H3PO2 (P21212): calculated and measured properties

### Formation energy
| source | value | notes |
|---|---|---|
| PBE | -0.972 eV/atom | calculated |
| expt. | -144.5 kcal/mol, or -1.044 eV/atom | formation enthalpy, relative to white phosphorus |
| expt. | -145.5 kcal/mol, or -1.052 eV/atom | formation enthalpy, relative to white phosphorus |